First-principles data

Within rev-vdW-DF2, SiH4 adsorbed on Mo(321) precovered with 1.8 acac per nm² (1.67 nm² cell, acac: acetylacetonate) (remark: an adsorbed state may be short-lived; it may split as it lands; the layer has a lower arrangement that the search missed) is found to have an adsorbate net charge from Bader charge analysis of -0.92 e, an adsorbate-induced work function change of 0.05 eV and a highest harmonic wavenumber of the adsorbate of 2056 1/cm.

gaseous SiF2(OSiMe3) (name: difluoro(trimethylsiloxo)silicon) was studied in binary-encounter-Bethe (BEB) theory on G0W0 levels//ωB97X-D3(BJ) (remark: not checked against measurements), where its electron energy at the ionization cross section maximum equals 82 eV.

Within PBE0-D3(BJ)/SMD//B3LYP-D4, the aqueous oxidation of the Si-H bond of Si-H on the dimer of a nine-atom cage cut from Si(100) and capped with H (a cluster model of silicon) by H2SO5 (concerted oxidation pathway, 3 extra explicit waters, 1 mol L⁻¹ pre-associated etchant) (remark: this method missed its lab check; the change with temperature is unreliable; B3LYP-D4 and ωB97M-V disagree, so the saddle may be misplaced) is found to have a log10 k (Eyring, per bond, k in s⁻¹, 80 °C, 1 M preassociated etchant) of -3.5 and a log10 k (Eyring, per bond, k in s⁻¹, 130 °C, 1 M preassociated etchant) of -2.5.

Within HSE06 (relaxed in HSE06), interstitial H in amorphous SnO2 (156-atom sample no. 5) (remark: a learned potential made the glass; the activation energy is too high, to judge by measurements on In-Ga-Zn oxides) is found to have an activation energy for long-range migration out of the deepest trap site, charge +1 of 1.12 eV.

A defect pair of a Ti atom occupying a Si lattice site and a Si-on-C antisite defect (Ti_Si–Si_C) in 4H-carborundum (4H polytype, charge +3, spin 1/2, on the quasi-cubic site of C and the quasi-cubic site of Si, about Cs symmetry, nucleus: Si with 4 C at 1.81 to 1.93 Å, 1 Ti at 2.29 Å and 3 Si at 2.41 to 2.45 Å, part of the defect, 2.29 Å from the atom with the most spin) was studied in HSE06 (remark: the ground state is unsure; the isotropic part lacks core polarization), where its smallest-magnitude principal value of the ²⁹Si hyperfine tensor equals 2.87 MHz, its ²⁹Si A-tensor principal component of second-largest magnitude equals 5.17 MHz and its ²⁹Si principal hyperfine coupling constant of largest magnitude equals 5.30 MHz.

A defect pair of a Ta atom occupying a Hf lattice site and a Si atom occupying a Hf lattice site (Ta_Hf–Si_Hf) in ordered Hf0.5Zr0.5O2 (Pc) (polar orthorhombic phase, Hf and Zr in alternate (001) planes, charge 0, spin 1/2, about C1 symmetry, nucleus: Zr with 7 O at 2.06 to 2.26 Å, 3.35 Å from the atom with the most spin) was studied in HSE06 (remark: this charge is never the stable one), where its N↑ − N↓ in the atom's Voronoi cell equals 0.016 electrons, its s-projected spin magnetization within the atom's PAW sphere equals 0.003 electrons and its d-orbital spin population in the atom's PAW sphere equals 0.013 electrons.

A defect pair of a Cl atom occupying an O lattice site and a C atom occupying an Al lattice site (Cl_O–C_Al) in α-aluminum(III) oxide (charge 0, C1 symmetry, local vibrational mode: the 2nd highest of 2, an asymmetric O-C-O stretch) was studied in r2SCAN (remark: its lab check passed, but had no case like this), where its ¹²C→¹³C isotope shift of the harmonic frequency for the defect's C atom equals -19.5 1/cm and its harmonic isotopic shift on replacing ¹⁶O with ¹⁸O at a site 1.41 Å from the defect's C equals -9.3 1/cm.

the reaction NH* + O* → OH* + N* on Si/Ti-terminated Ti5Si3(0001) was studied in rev-vdW-DF2 (remark: the program warned about an electronic state; a much lower path may exist), where its r(N···H) of the scissile bond in the transition structure equals 1.41 Å, its hydrogen-oxygen distance in the activated complex (bond being formed) equals 1.16 Å, its absolute value of the transition-state imaginary frequency, frozen slab equals 1079 1/cm, its q_Bader(ads) at the TS equals -2.50 e and its ΔZPE‡ (forward) equals -0.10 eV.

Within rev-vdW-DF2, an ordered monolayer of the thiol C10H5F17S (R-SH → RS* + ½ H2, R = 1H,1H,2H,2H-perfluorodecyl) on unmodified ZrN (100) surface (packing density 3.82 molecules/nm², 2 per supercell) (remark: this kind of calculation missed its lab check; such changes were mostly too negative) is found to have a work function shift ΔΦ on coating of 2.56 eV.

Within r2SCAN, an In atom (with a share of the trapped electrons; neighbours O at 2.12, 2.12 and 2.14 Å; nearest metal Ga at 2.69 Å; 2.64 Å from the defect) at interstitial H (charge -1; as a hydroxyl; nearest metals In at 2.6 Å, In at 2.6 Å, In at 2.8 Å, In at 2.9 Å and Zn at 2.9 Å) in non-crystalline In–Ga–Zn oxide with [In]:[Ga]:[Zn] = 10:1:1 (remark: not checked against measurements; a learned potential made the glass; metals trap two of the electrons, and in HSE06 such forms are almost never as stable as charge +1; includes a lasting rearrangement of the glass; without the cell's charged background, about 0.2 eV higher per unit of positive charge; with the core hole its sign may differ) is found to have an initial-state In 1s binding energy relative to the average for indium in the defect-free film of 0.27 eV and an In 1s binding energy shift in the initial-state approximation, relative to the same atom without the defect of 0.18 eV.

Within r2SCAN, an O atom (bonded to 2 In and 2 Zn; 3.41 Å from the defect) at interstitial H (charge -1; as a hydroxyl; nearest metals Zn at 2.2 Å, In at 2.3 Å, In at 2.4 Å, In at 2.6 Å and Zn at 2.7 Å) in amorphous oxide of In and Zn in the atomic ratio 2:1 (remark: such values missed their lab check; a learned potential made the glass; it may ionize in a larger cell; metals trap two of the electrons, and in HSE06 such forms are almost never as stable as charge +1; includes a lasting rearrangement of the glass) is found to have a ¹⁷O quadrupole coupling constant (C_Q) of -1.98 MHz and an EFG asymmetry parameter η of 0.26.

Within HSE06, a defect pair of a Ge atom occupying a Zr lattice site and a Ca atom occupying a Zr lattice site (Ge_Zr–Ca_Zr) in monoclinic zirconium(IV) oxide (P21/c) (most stable configuration of each charge state) (remark: the pair may not be bound; not checked against measurements) is found to have a relaxation volume in charge state -4 with the Fermi level at the valence band maximum of 17.4 Å3, an Ω_rel for q = -4 with E_F at the conduction-band minimum of 19.7 Å3, a sensitivity of the defect formation energy to biaxial tensile strain in the (001) plane, charge state -4, electron chemical potential at the VBM of -447 meV/% and a first derivative of the defect formation energy with respect to tensile strain, [100] uniaxial stress, q = -4, Fermi level pinned at the top of the valence band of -242 meV/%.

Within r2SCAN-D4/SMD//B3LYP-D4, the aqueous wet-etch step in which two HF together break the Si-O bond of the SiO2 model Si(OH)F2-OSi(OH)3 (extra explicit H2O: 3, etchant: 1 mol/L, preassociated, mechanism: associative, path: alternative to lowest found) (remark: this method missed its lab check) is found to have an activation free energy at 25 °C (largest rise from the reactants or any earlier minimum) of 28.9 kJ mol⁻¹.

Within HSE06, a defect pair of a Mg atom occupying a Ga lattice site and a Hf atom occupying a Ga lattice site (Mg_Ga–Hf_Ga) in β-gallium sesquioxide (C2/m) (charge +1, spin 1/2, on the Ga site with 6 O at a mean 2.00 Å and the Ga site with 6 O at a mean 2.00 Å, about C1 symmetry, nucleus: O with 2 Ga at 1.92 to 2.09 Å and 1 Mg at 2.12 Å, with the most spin) is found to have a ¹⁷O A-tensor eigenvalue of smallest magnitude of 75.2 MHz, an intermediate-magnitude principal value of the ¹⁷O hyperfine tensor of 77.7 MHz, a ¹⁷O HFC principal value A_ii (greatest in magnitude) of -311 MHz and a core contribution to the ¹⁷O Fermi contact term of 110 MHz.

a short-circuited TiN(111)/AlN(0001)/TiN(111) capacitor with a wurtzite film and Ti-terminated electrodes (8 cation planes thick, rock-salt TiN strained to fit the film, abrupt single-domain model, with 1/3 N added for each outermost cation at its top interface, polarized away from the top interface) was studied in PBEsol on r2SCAN+rVV10 geometries (remark: not checked against measurements), where its electric field in the film perpendicular to the interfaces (positive in the polarisation direction) equals -2.6 MV/cm.

Within LAK on r2SCAN geometries, an O atom (bonded to 2 Ga and 1 Zn at 1.81 to 2.27 Å) in amorphous oxide of Ga and Zn in the atomic ratio 5:1 (quenched sample no. 7, free of defects) (remark: such values missed their lab check; a learned potential made the glass; the sign means little, as η is near 1) is found to have a ¹⁷O quadrupole coupling constant (C_Q) of -4.40 MHz.

Within r2SCAN ΔSCF on r2SCAN+rVV10 geometries, a C atom (bonded to 3 H and Si; one of 3 alike) of intact adsorbed SiMe3Cl on bare zinc-blende ZnS(110) (at a coverage of 0.82/nm²) (remark: not checked against measurements) is found to have a C 1s BE shift referenced to C attached to 3 H and one Si in chlorotrimethylsilane vapor of -0.04 eV, an initial-state C 1s binding energy shift vs. C bonded to 3 H and Si in gas-phase SiMe3Cl of 0.95 eV and a final-state effect in the C 1s core-level binding energy shift with respect to C coordinated to 3 H and Si in gas-phase TMCS of -0.99 eV.

Within optB86b-vdW on r2SCAN geometries, vacancy-mediated migration of Sn in tungsten monocarbide (P-6m2) (substitutional on the W site, paired with V_W) (remark: not checked against measurements; activation energies built on it missed their lab check) is found to have an in-plane migration barrier, (001) plane of 4.10 eV, an E_m (3D), upper bound of 4.13 eV and a highest saddle-point energy for solute jumps, relative to the most stable solute–vacancy pair of 1.33 eV.

An Au atom occupying a Si lattice site (Au_Si) in zinc-blende Si0.5Ge0.5 (an ordered alloy, charge +1, spin 1, about C1 symmetry, nucleus: Ge with 3 Si at 2.38 to 2.41 Å and 1 Au at 2.49 Å, 2.49 Å from the atom with the most spin) was studied in HSE06 (remark: the ground state is unsure; the isotropic part lacks core polarization), where its principal HFCC A(⁷³Ge), smallest in magnitude equals -8.93 MHz, its ⁷³Ge hyperfine principal value A_2 (ordered by magnitude) equals -9.53 MHz and its principal component of A(⁷³Ge) with the largest absolute value equals -28.3 MHz.

A free-standing 1.77 nm thick (111) film of CoSi (P213) (28 atomic layers, unlike faces with the top one Co-terminated and cut 0.71 Å above the next Si layer) was studied in RPBE on rescaled r2SCAN geometries (remark: functionals differ widely on its moments), where its largest atomic moment, m_max equals 0.56 μ_B, its algebraically smallest magnetic moment on any atom (largest moment defined as positive) equals -0.10 μ_B and its summed site magnetic moments Σm_i per 56-atom cell equals 4.62 μ_B.

Within ωB97M-V//ωB97X-D3(BJ), the gas-phase ligand-exchange reaction B(CH3)3 + Zn(C2H5)2 → B(CH2CH3)(CH3)2 + Zn(C2H5)(CH3) (remark: not checked against measurements) is found to have a Gibbs free energy of reaction at 100 °C and 1 bar of -16.9 kJ mol⁻¹, a Gibbs free energy of reaction at 200 °C and 1 bar of -18.2 kJ mol⁻¹, a Gibbs free energy of reaction at 300 °C and 1 bar of -19.5 kJ mol⁻¹ and a Gibbs free energy of reaction at 400 °C and 1 bar of -21.0 kJ mol⁻¹.

Within HSE06 on r2SCAN geometries, an In atom (bonded to 6 O; 3.97 Å from the defect) at an O vacancy (charge 0; the missing O was bonded to 2 In and 1 Ga; nearest metals In at 1.9 Å, In at 2.1 Å, Ga at 2.1 Å, In at 3.4 Å and In at 3.5 Å) in amorphous oxide of In and Ga in the atomic ratio 3:1 (remark: such values missed their lab check, which had only other elements; a learned potential made the glass; it may ionize in a larger cell) is found to have a ¹¹⁵In NQCC (C_Q) of 157 MHz.

Within harmonic transition-state theory on rev-vdW-DF2, ScI3* decomposition to ScI2* + I* over Al/Sc-terminated Al3Sc(111) with 10.3 atoms/nm² of predeposited scandium (in-plane cell area 1.16 nm²) (remark: this method missed its lab check on clean surfaces' barriers; an adsorbed state may be short-lived; it may split as it lands; the saddle has no imaginary mode on a rigid slab; may be too fast, as any rise to the separated fragments isn't counted) is found to have a log₁₀ of the forward rate constant k_f (s⁻¹) at 200 °C of 11.2, a log₁₀ of the forward rate constant k_f (s⁻¹) at 300 °C of 11.5 and a log₁₀ of the forward rate constant k_f (s⁻¹) at 400 °C of 11.7.

Within r2SCAN on HSE06 geometries, a defect pair of a Si self-interstitial and a substitutional Bi atom (Si_i–Bi_Si) in elemental silicon (charge 0, spin 1/2, about Cs symmetry, nucleus: Si with 4 Si at 2.33 to 2.37 Å, 5.27 Å from the atom with the most spin, mean of 2 alike) (remark: the isotropic part lacks core polarization) is found to have an isotropic ²⁹Si hyperfine parameter A_iso of -23.2 MHz and an anisotropic part b of the silicon-29 hyperfine interaction (where A∥ = a + 2b) of -1.57 MHz.

acid hydrolysis of the Si–O bond in SiF3-OSn(OH)3 (tin silicate cluster model) with H3O⁺ in aqueous solution (associative attack at 1 molar etchant, with 3 more water molecules included explicitly) was studied in ωB97M-V/C-PCM//B3LYP-D4 (remark: this method missed its lab check; the change with temperature is unreliable; a structure keeps a stray imaginary mode; the metal has fewer neighbors than in many solids, so may react far more easily than its film; the metal may hold too few waters; forms with a further bridge, which can be much lower, were left out), where its log10 of the per-bond transition state theory rate in s⁻¹ at 80 °C in 1 M etchant equals 5.9 and its log10 of the per-bond transition state theory rate in s⁻¹ at 160 °C in 1 M etchant equals 6.9.

The band of the Ir-C stretch of CH3 bonded to Ir (one mode per cell) at the reacting site after the step Pt(MeCp)Me3 → Pt(MeCp)Me2* + Me* on bare Ir(111) (1.0 nm² cell) was studied in rev-vdW-DF2 (remark: other bonds also changed, which the equation doesn't show; the product may have lower forms), where its bond length averaged over the stretching bonds equals 2.126 Å.

The recoil ejection of RuCl from the surface of (0001) surface of ruthenium, initially bare, with 4.0 chlorine atoms added per square nanometer (kick along the outward normal to the group fragment of 1 Ru and 1 Cl as a whole with ligands that it shared with its neighbours, which has 9 Ru-Ru and 2 Cl-Ru bonds to the surface and whose Ru lies 1.95 Å below the highest atom, 0.76 nm² cell at 0 K) was studied in r2SCAN (remark: this method missed its lab check on differences between elements' cohesive energies), where its frozen-atom removal energy (to take neutral fragment of 1 Ru and 1 Cl far away with every atom frozen) equals 8.73 eV.

(Zn, Si) co-doped layered hexagonal GaN with 16.7% Zn and 16.7% Si on the cation sites, layers held flat (in-plane cell vectors of the wurtzite phase's (0001) plane scaled by 0% biaxial strain, one special quasi-random Ga32Zn8Si8N48 cell) was studied in PBEsol (remark: not checked against measurements), where its ΔE vs. wurtzite film equals 528.7 meV per formula unit.

Within optB88-vdW//rev-vdW-DF2, Cl* on O-precovered, Al/Rh-terminated RhAl(110) (8.9 O/nm²) (in-plane cell area 1.01 nm²) (remark: the same calculation in rev-vdW-DF2 missed its lab check on clean surfaces; the surface itself rearranges; may include a further rebuilding of the surface) is found to have an energy of adsorption (negative = exothermic) of -3.62 eV and a coverage-induced change in adsorption energy from the clean surface (positive if weaker) of -0.11 eV.

a single interstitial Ag atom in a-SiOCN:H with 11% H (q = +1, mean over supercells) was studied in HSE06 on r2SCAN geometries (remark: not checked against measurements; the glass is a bond-switching model), where its E_m (10 Å, from lowest-energy site) equals 0.96 eV.

A surface Pd atom (bonded to 9 Pd, and to Co of the adsorbate; 0.1 Å above the adsorbate-free surface's top heavy atom; one of 2 alike) beside the adsorbed product of the step CoCp(CO)2 → Co(C5H5)(CO)* + CO* on bare Pd(111) slab (at a coverage of 0.95/nm²) was studied in r2SCAN+rVV10 (remark: may be in another magnetic state; the product may have lower forms), where its minimum bond distance r_min(Pd–Pd) equals 2.70 Å, its longest Pd-Pd bond distance equals 2.81 Å and its surface–adsorbate Pd–Co bond length equals 2.56 Å.

A C atom (bonded to 3 H and N) of intact adsorbed HNEtMe on hydroxylated m-HfO2(-111) slab with 2.3 singly coordinated and 2.3 bridge-bonded OH groups per nm² of surface (at a coverage of 0.76/nm²) was studied in PBEsol ΔSCF on r2SCAN+rVV10 geometries (remark: its lab check passed, but had no case like this), where its binding energy E_b of the carbon 1s level with respect to the vacuum level of the surface without adsorbates (calibrated to one measured line) equals 290.52 eV.